Simulation summary

| formula | system | functional | remark | relative energy with respect to the ferroelectric Pca2_1 phase [meV per formula unit] |
|---|---|---|---|---|
| tetragonal P42/nmc ZrO2 with Mg and Ta substituting 3.12% and 6.25% of the cations, respectively | zero external stress, random alloy modelled by one Zr29Ta2MgO64 SQS | HSE06 on r²SCAN+rVV10 geometries | the same calculation in r2SCAN+rVV10 missed its lab check | 30.5 |